| compound | symmetry | case | method | remark | result | measured |
|---|---|---|---|---|---|---|
| BaPbHf₂O₆ | P4/mmm, #123 | - | SevenNet-0 (machine-learned potential) | - | ΔHf -3.0 eV atom⁻¹ | - |
| CoNiSSe | P3m1, #156 | 3:3 superlattice | PBE | - | N(E) within ~0.4 eV of EF 0.863 states/eV per atom; degree of spin polarisation around EF -3.19 %; largest atomic spin magnetic moment 0.507 μB | - |
| Mg₂CdAsP | Pmm2, #25 | 1:1 superlattice | MACE-MPA-0 (machine-learned potential) | - | Voigt–Reuss–Hill shear modulus 25.05 GPa; polycrystalline Young's modulus (Hill) 65.68 GPa; ω_max(Γ) of the simulation cell 263.4 cm-1 | - |
| CoPtNi | Imm2, #44 | - | PET-OMat-S (machine-learned potential) | - | ΔHf -0.1 eV atom⁻¹ | - |
| SnGe3Te2Se2 | R3m | 2 + 2 superlattice | r2SCAN | - | harmonic mean of the directional hole effective masses 0.225 m0 | - |
| Bi₂SeTe₂ | - | atomically thin sheet, 2L, parallel, top-layer Te over bottom-layer Se | PBE+D3(BJ) | - | ionisation energy 5.1 eV | - |
| Ag₂O | Fm3̄m, #225 | - | PBEsol | - | density 8.492 g cm⁻³; mean distance to the closest neighbouring atom 2.451 Å; length of lattice vector a 5.659 Å; average nearest-neighbor distance around Ag (CN = 4) 2.451 Å | Ag2O (Pn-3m): density 7.143 g/cm³ |
| NaLiTaNbO₆ | R3, #146 | 1:1 superlattice | PBEsol | - | harmonic mean of the directional hole effective masses 2.611 m0 | - |
| CoBr₂ | - | atomically thin sheet, 2L, θ = 0°, Br aligned over a deeper Br atom | HSEsol | - | total magnetic moment per atom 1.0 μ_B/atom | - |
| CdMg₃Se₂S₂ | Pm, #6 | 2:2 superlattice | WC | - | volume per atom 25 Å³ per atom | - |
| Ta3Nb3Sb2 | R32 | 1 + 1 superlattice | PBE | - | N(E) within ~0.4 eV of EF 0.535 states/eV per atom | - |
| Pd₄SnPbGe₂ | P2₁, #4 | 2:2 superlattice | LAK | doubtful: it includes the strain energy of another functional's geometry | ΔHf -0.3 eV atom⁻¹ | - |
| cubic KSnI₃ | - | - | PET-OMat-S+D3(BJ) (machine-learned potential) | - | ΔHf -1.1 eV atom⁻¹ | - |
| CoCuAl | P3m1, #156 | - | SevenNet-0 (machine-learned potential) | - | volume per atom 12 Å³ per atom | - |
| PdIr | P-6m2 | 3 + 3 superlattice | PBE | - | volume per atom 15 Å³ per atom | - |
| cubic BaTiO₃ | Pm3̄m, #221 | - | PBE | doubtful | harmonic mean of the directional hole effective masses 1.139 m0 | - |
| PbGePAs | Cm, #8 | - | PBEsol | - | volume per atom 22 Å³ per atom | - |
| MoWS₂Se₂ | P6̄m2, #187 | 1:1 superlattice | PET-OMAD-S+D3(BJ) (machine-learned potential) | - | K0 79 GPa | - |
| CrMo | Cmmm | 3 + 3 superlattice | PBEsol | - | volume per atom 13 Å³ per atom | - |
| InGaS₂ | - | atomically thin sheet, bilayer, 180° twist, S above a hollow site | PBE+D3(BJ) | doubtful | ionisation energy 6.3 eV | - |
| Ga₃AlSb₂As₂ | Pmm2, #25 | 2:2 superlattice | PET-MAD-S 1.6 (machine-learned potential) | - | elastic Debye temperature θD 294.2 K | - |
| Ca₂TeSe | P4/nmm, #129 | 2:2 superlattice | PBEsol | - | volume per atom 28 Å³ per atom | - |
| In₂Ga₄AsPSb₄ | P3m1, #156 | 1:1 superlattice | PBE | - | computed energy gap 0.0 eV | - |
| MgZnSnSiO₆ | R3, #146 | 1:1 superlattice | MACE-MPA-0 (machine-learned potential) | - | ΔHf -2.2 eV atom⁻¹ | - |